{"compound": "C3Hf4N", "space_group": "Pm-3m", "method": "PW91", "remark": "doubtful: it includes the strain energy of another functional's geometry", "HfC–HfN mixing energy (Fm-3m endmembers as reference) [meV/atom]": -60.69}